Q: What does HSE06 on r2SCAN geometries give for a Ga atom (bonded to 4 O; 3.04 Å from the defect) at an O vacancy (charge +2; the missing O was bonded to 2 In and 1 Ga; nearest metals In at 2.1 Å, In at 2.7 Å, Ga at 3.0 Å, Ga at 3.0 Å and Ga at 3.2 Å) in amorphous In-Ga-O with In:Ga = 1:1 (remark: such values missed their lab check; a learned potential made the glass; includes a lasting rearrangement of the glass)?
A: The ⁷¹Ga C_Q is -15.6 MHz.

Q: What does harmonic transition-state theory on rev-vdW-DF2 give for the dissociation of adsorbed Si3H8 into adsorbed SiH3SiHSiH3 and adsorbed H on the Si-terminated (011) surface of IrSi (b < a < c setting) precovered with 7.6 Si per nm² (supercell area of 1.57 nm²) (remark: this method missed its lab check on clean surfaces' barriers)?
A: The log10 of the forward rate coefficient in s⁻¹ at 200 °C is 11.1, the log10 of the forward rate coefficient in s⁻¹ at 300 °C is 11.2, the log10 of the forward rate coefficient in s⁻¹ at 400 °C is 11.3, the log₁₀(k_−1/s⁻¹), reverse step, per site with θ = 1 for each reacting adsorbate, T = 300 °C is 2.1 and the common logarithm of the reaction probability per molecule striking the surface from the gas at 300 °C is -0.7.

Q: What does optB88-vdW//rev-vdW-DF2 give for SiH2Cl on CoSi(100) with mixed Co/Si termination and an iPr-amd precoverage of 1.3 per nm² (1.56 nm² cell, iPr-amd: N,N'-diisopropylacetamidinate) (remark: the same calculation in rev-vdW-DF2 missed its lab check on clean surfaces; the clean surface's cell may differ in width)?
A: The change in adsorption energy relative to the clean surface (positive = weaker binding) is -0.23 eV.

Task: estimate the r2SCAN ΔSCF on r2SCAN+rVV10 geometries result for a C atom (bonded to 3 H and N; one of 2 alike) of intact adsorbed SiH3(NMe2) on hydroxylated monoclinic HfO2(-111), with 2.3 terminal OH and 2.3 bridging OH per nm² (coverage 0.76 per nm²) (remark: not checked against measurements).
Answer: core-level C 1s binding-energy shift (relative to C bonded to 3 H and N in gaseous SiH3(NMe2)) -1.67 eV, initial-state part of the C 1s shift (relative to C bonded to 3 H and N in gaseous SiH3(NMe2)) -0.33 eV and final-state (screening) part of the C 1s shift (relative to C bonded to 3 H and N in gaseous SiH3(NMe2)) -1.34 eV

Task: estimate the r2SCAN result for the point defect Co(Mg) in ordered Mg0.5Zn0.5O (Pmc21) (ordered alloy).
Answer: unpaired-electron count n_unp at a net charge of +2 5, unpaired-electron count n_unp at a net charge of +1 4, unpaired-electron count n_unp at a net charge of 0 3, local magnetic moment on the Co atom in charge state +2, within its PAW sphere 3.13 μB, local magnetic moment on the Co atom in charge state +1, within its PAW sphere 2.97 μB and local magnetic moment on the Co atom in charge state 0, within its PAW sphere 2.62 μB

Task: estimate the rev-vdW-DF2 result for SiH4/C54-TiSi2(111) (Si termination, F precoverage 15.4 nm⁻²) (supercell area of 1.36 nm²) (remark: this method missed its lab check on clean surfaces; the surface itself rearranges; the layer rearranges into a lower form than its reference; the layer has a lower arrangement that the search missed; may include a further rebuilding of the surface).
Answer: adsorption energy, with more negative values meaning stronger binding -0.25 eV

Q: What does DD-r2SCAN give for As on N's site next to Li on Ga's site in wurtzite GaN (P63mc) (in its lowest form at each charge) (remark: not checked against measurements)?
A: The defect relaxation volume for q = 0 is 9.5 Å³, the biaxial strain coefficient of the formation energy, (001) plane, tensile strain positive, charge state q = 0 is -57 meV/%, the strain derivative of the defect formation energy for uniaxial stress along [100] (tensile strain positive), charge state 0, minimum over defect orientations is -102 meV/% and the highest slope of formation energy vs. tensile strain among defect orientations, uniaxial stress along [100], charge 0 is 130 meV/%.

Task: estimate the r2SCAN result for polar orthorhombic (Pca21) HfO2 with Y on 12.5% of the cation sites and compensating vacancies on 3.12% of the O sites, with the dopants filling adjacent cation planes in turn, normal to the polar phase's c axis (stress-free, Hf28Y4O62 cell, uniform polarization reversal through the tetragonal structure) (remark: the same calculation in r2SCAN+rVV10 missed its lab check; a more distorted form of the stress-free polar phase is lower; real films switch at far lower fields).
Answer: intrinsic Ec from the steepest slope of the path (forward) 10.6 MV/cm and backward-switching intrinsic Ec, from the steepest gradient of the energy–polarization path 7.6 MV/cm

Task: estimate the rev-vdW-DF2 result for Ti in place of one N atom 2.1 Å below the TiN(100) surface (Ti relaxes off the site) (remark: metastable, as a structure with a displaced host atom lies over 1 eV lower).
Answer: height of the titanium atom over the uppermost atoms of the pristine surface -2.54 Å, off-centre displacement of the titanium atom 0.90 Å, d(Ti–nearest Ti) 2.11 Å, minimum Ti–N interatomic distance 2.21 Å, net Bader charge of Ti 0.19 e and largest atomic displacement in the host lattice 0.45 Å

Q: What does HSE06 on r2SCAN geometries give for an In atom (bonded to 5 O; 2.29 Å from the defect) at an O vacancy (charge 0; the missing O was bonded to 2 In and 2 Zn; nearest metals Zn at 2.1 Å, Zn at 2.2 Å, In at 2.3 Å, In at 2.6 Å and Zn at 3.3 Å) in amorphous In-Zn-O with In:Zn = 1:2 (remark: such values missed their lab check, which had only other elements; a learned potential made the glass)?
A: The ¹¹⁵In C_Q is -294 MHz.

Task: estimate the r2SCAN+rVV10 result for a top La atom (originally bonded to 6 O) carrying 3 Cl and 1 py (the surface has 3 H on its O atoms; py = pyridine) on bare hexagonal La2O3(0001) (1.20 nm² cell) (remark: a state may be metastable).
Answer: Bader charge on La 2.12 e, overall QTAIM (Bader) charge of the ligands -2.35 e, Δz(La), outward positive 0.73 Å, length of the shortest bond between La and a surface atom 2.28 Å and number of bonds anchoring the lanthanum atom to the surface that remain 3

Task: estimate the spin-polarized r2SCAN+rVV10 on geometries relaxed without spin result for a ferroelectric orthorhombic (Pca2_1) Hf0.5Zr0.5O2 (001) film sandwiched between short-circuited NiO2-terminated LaNiO3(001) electrodes (8 cation planes thick, ordered alloy, cubic perovskite LaNiO3 strained to fit the film, abrupt single-domain model, polarization counted from cubic fluorite) (remark: the same calculation in r2SCAN+rVV10 missed its lab check; the electrode is strained by up to 6.2%; an electrode reconstructed; a band edge is near the Fermi level in r2SCAN+rVV10, so carriers may spill into the film; includes any change in the interface's bonding).
Answer: switching-induced shift of the electron injection barrier (P away from minus toward the electrode) 0.13 eV

Task: estimate the HSE06 result for a Zn vacancy with added 2 H near the interface of amorphous Al2O3 on ZnO(11-20) (z = 2.3 Å into ZnO, with z = 0 at interface 1) (remark: one site in one model; not checked against measurements).
Answer: Eb relative to 2 free H atoms (positive if bound), at fixed charge q = +1 9.30 eV, Eb relative to 2 free H atoms (positive if bound), at fixed charge q = 0 10.56 eV, binding energy of 2 H atoms with respect to free atoms, positive for bound, Fermi level at the middle of the ZnO band gap 10.11 eV and energy gained on binding 2 isolated hydrogen atoms, Fermi level at the CBM of ZnO 7.68 eV

Task: estimate the r2SCAN result for an O atom (bonded to 1 In, 1 Ga and 1 Zn; 3.43 Å from the defect) at an O vacancy holding one H (charge -1; as H on metal; the missing O was bonded to 2 In and 1 Ga; nearest metals Zn at 1.6 Å, Ga at 1.7 Å, In at 2.3 Å, In at 2.5 Å and In at 3.7 Å) in amorphous In-Ga-Zn oxide (In:Ga:Zn = 1:2:1) (remark: not checked against measurements; a learned potential made the glass; metals trap two of the electrons, and in HSE06 such forms are almost never as stable as charge +1; without the cell's charged background, about 0.2 eV higher per unit of positive charge; with the core hole its sign may differ).
Answer: O 1s binding energy shift without final-state effects, relative to the O average in the defect-free film -0.47 eV and initial-state O 1s core-level binding energy shift relative to the same atom in the defect-free structure -0.32 eV

Task: estimate the ωB97M-V/C-PCM//B3LYP-D4 result for the aqueous Si(SiH3)3-H + OH⁻ reaction (Si-H cleavage, Si cluster model) (6 additional explicit H₂O, etchant at 1 mol L⁻¹, associative reaction path) (remark: this method missed its lab check; the change with temperature is unreliable).
Answer: log10 of the per-bond transition state theory rate in s⁻¹ at 80 °C in 1 M etchant -0.1

Q: What does PW6B95-D3(BJ)//ωB97X-D3(BJ) give for the WOF3 + GeH3F abstraction channel of the gas-phase WOF4 + GeH3 reaction (remark: the same calculation in ωB97M-V missed its lab check on transition metals' reaction enthalpies; strong spin-orbit coupling is left out)?
A: The enthalpy of reaction at 298 K is 4.3 kJ/mol.

Q: What does PBEsol give for the band of the Si-H stretch of SiH3 bonded to Ge (one mode per cell) at the reacting site after the step Si2H6(g) → SiH3* + SiH3* (at two bonded surface atoms (bare Si and bare Ge)) on Si(110) covered with hydrogen except at the reacting site (1.3 nm² surface cell) (remark: the product may have lower forms)?
A: The average bond length for the stretching mode is 1.495 Å.

Task: estimate the RPBE ΔSCF on r2SCAN+rVV10 geometries result for a C atom (in C9H15Pt; bonded to 3 C and Pt) of the adsorbed product of the step Pt(MeCp)Me3 → C9H15Pt* + H* (Pt(MeCp)Me3 dissociates at a C-H bond of the ring's methyl) on adsorbate-free Pt(111) (areal coverage of 0.94 per square nanometer) (remark: its lab check passed, but had no case like this; the program warned about the relaxation's electronic state; the product may have lower forms).
Answer: binding energy of the C 1s photoemission line (zero at the Fermi level, calibrated using one measured line) 284.60 eV

Q: What does transition-state theory on RPBE with r2SCAN+rVV10's prefactor give for a single Ru atom adsorbed at the B step edge (triangular microfacet) of Ag(111) (remark: the same calculation in r2SCAN+rVV10 missed its lab check on barriers; the adatom is metastable, as it's lower once it enters or rearranges the surface; the prefactor is assumed, and may be tenfold off; only a scale, as the barrier is under 3 kT)?
A: The Γex per path for step descent at 25 °C is 1.1e+12 s⁻¹, the Γex per path for step descent at 100 °C is 1.2e+12 s⁻¹, the Γex per path for step descent at 250 °C is 1.3e+12 s⁻¹ and the Γex per path for step descent at 400 °C is 1.4e+12 s⁻¹.

Q: What does r2SCAN+rVV10 give for P21/c ZrO2 co-doped with 3.12% Y and 3.12% Gd on the cation sublattice, charge-compensated by vacancies on 1.56% of O sites (zero pressure, one Zr30YGdO63 SQS) (remark: not checked against measurements)?
A: The mean high-frequency relative permittivity is 4.79.

Q: What does ωB97X-D3(BJ) give for the gas-phase ligand exchange SiBr4 + SiCl4 → SiBr3Cl + SiBrCl3?
A: The bond length r(Si–Br) (reactant 1, reacting bond) is 2.18 Å, the BO_Mayer(Si–Br) of the reacting bond in reactant 1 is 1.26, the Hirshfeld charge q_Si in reactant 1 is 0.25 e, the internuclear distance of the reacting Si–Cl bond in the second reactant is 2.02 Å, the Mayer bond order (MBO) of the reactive Si–Cl bond in the second reactant is 1.25 and the Hirshfeld (stockholder) charge of silicon in the second reactant is 0.34 e.

Q: What does PBEsol give for Co (P63/mmc) ((10-10) biaxial tension, equal in-plane strains, zero out-of-plane normal stress)?
A: The M per 2-atom cell at ε_biax = 0% is 3.14 μB, the M per 2-atom cell at ε_biax = 0.8% is 3.16 μB, the M per 2-atom cell at ε_biax = 2% is 3.19 μB, the M per 2-atom cell at ε_biax = 4% is 3.25 μB and the M per 2-atom cell at ε_biax = 6% is 3.31 μB.

Task: estimate the LAK with a full core hole on r2SCAN geometries result for an O atom (neighbours In at 2.06 Å (which has 4 O), In at 2.07 Å (4 O), In at 2.17 Å (6 O); 2.48 Å from the defect) at an O vacancy (charge +2; the missing O was bonded to 3 In; nearest metals In at 2.1 Å, In at 2.2 Å, In at 2.4 Å, Ga at 3.2 Å and In at 3.3 Å) in amorphous InGaZnO4 (spectral broadening 1 eV, measured ZnO peak used as the energy calibration standard) (remark: not checked against measurements; a learned potential made the glass).
Answer: O K-edge σ_abs at peak 1 of 2 1.05 Mb and maximum cross-section σ_max of O K-edge absorption peak 2 of 2 0.68 Mb

Task: estimate the r2SCAN with semicore states result for an O atom (bonded to 2 In and 2 Ga at 1.88 to 2.29 Å) in amorphous oxide with a metal composition of In:Ga:Zn = 2:3:1 (non-defective cell, melt-quench realization 5) (remark: such values missed their lab check; a learned potential made the glass).
Answer: ¹⁷O quadrupole coupling constant (C_Q) -2.70 MHz